| Formula | Symmetry | Functional | Frequency of the lowest Γ-point optical mode (negative values denote imaginary frequencies) [cm-1] |
|---|---|---|---|
| Ba₂AlBiO₆ | Fm-3m, No. 225 | MACE-MPA-0 (machine-learned potential) | 94.51 |
| alpha-germanium monoselenide | Pnma, No. 62 | rVV10 | 23.58 |